First-principles data

| Compound | Symmetry | System | Functional | Remark | Result |
|---|---|---|---|---|---|
| TiIr₄Zn₂Ga | P4/mmm | neutral Ti-on-Ir antisite defect, 32 atoms per supercell | SG4 | - | density of states within about 0.4 eV of the Fermi level 0.316 states/eV per atom |
| YMo₂W₂Cu₃O₁₂ | C2/m | - | EV93 | - | density of states within about 0.4 eV of the Fermi level 0.334 states/eV per atom; spin polarisation near the Fermi level 18.10 % |
| PtPdAuBi | F-43m | - | r2SCAN+SOC | doubtful | density of states within about 0.4 eV of the Fermi level 0.413 states/eV per atom |
| La12AlSn3 | P4/mmm | neutral Ne interstitial, 32-atom cell | r2SCAN+SOC | - | density of states within about 0.4 eV of the Fermi level 1.044 states/eV per atom |
| Y₃AsS₂ | Immm | neutral S vacancy defect, 30 atoms per supercell | HISS | - | density of states within about 0.4 eV of the Fermi level 0.326 states/eV per atom |
| Ti₂Ga | Cmcm | Hf-on-Ti substitution (next to 6 Ga and 6 Ti), dopant: Hf, 4.17% | r2SCAN+SOC | - | density of states within about 0.4 eV of the Fermi level 0.929 states/eV per atom |
| CaMnIn₄Se₈ | R3m | Ga-on-In substitution (6-fold site), 1 out of 8 | rMS-RPBEl | - | density of states within about 0.4 eV of the Fermi level 0.114 states/eV per atom; spin polarisation near the Fermi level 68.45 %; net spin moment of the cell 9.861 μB; largest spin moment on one atom 4.303 μB |
| CaNi₄Al₈ | C2/m | neutral Ni vacancy defect, 26 atoms per supercell | HSE06 | - | density of states within about 0.4 eV of the Fermi level 0.266 states/eV per atom |
| Ta₂VW₃ | P4/mmm | - | PBEsol | - | density of states within about 0.4 eV of the Fermi level 0.768 states/eV per atom |
| ZrNb2N3 | P-6m2 | - | LDA | - | density of states within about 0.4 eV of the Fermi level 0.307 states/eV per atom |
| CoNi2InSb | P-6m2 | - | LDA | - | density of states within about 0.4 eV of the Fermi level 0.832 states/eV per atom |
| MnGa₂ | P4/mmm | - | AM05 | - | density of states within about 0.4 eV of the Fermi level 0.560 states/eV per atom; spin polarisation near the Fermi level -0.90 %; largest spin moment on one atom 1.630 μB |
| TiNbWAl | F4̄3m | - | PBEsol | - | density of states within about 0.4 eV of the Fermi level 0.621 states/eV per atom |
| ScRhCoIn | F4̄3m | - | rev-vdW-DF2 | - | density of states within about 0.4 eV of the Fermi level 0.467 states/eV per atom |
| TaMo₄Se₁₀ | P1 | vanadium-on-Mo substitution (site 3 of 4), 1 out of 8 | r2SCAN+D3(BJ) | - | density of states within about 0.4 eV of the Fermi level 0.347 states/eV per atom; spin polarisation near the Fermi level 6.35 %; net spin moment of the cell 1.138 μB; largest spin moment on one atom 1.055 μB |
| Ti₂Nb₃Ge₃ | P6₃/mcm | - | PBEsol | - | density of states within about 0.4 eV of the Fermi level 0.879 states/eV per atom |